Calculated properties

Formula	Space group	Method	Electronic density of states near the Fermi level (within about 0.4 eV) [states/eV per atom]
SiSn	P3m1, #156	rSCAN	0.146
Zr4GaAlC2	P-6m2	PBE	0.394